formula  case  method  remark  segregation energy from a substitutional site in bulk CuAl2 (negative if bound) [eV]
CuAl$_{2}$ (θ phase) (211) twin boundary with Ag on Cu sites  solute on the Cu site 0.5 Å away from the interface plane, boundary area of 0.74 nm² per solute atom  r²SCAN  not checked against measurements  -0.14